DFT results

When IrCuZn$_2$ [Pmmn] is calculated with r²SCAN, the resistivity times mean free path along worst axis is 17.3 ×10⁻¹⁶ Ω m².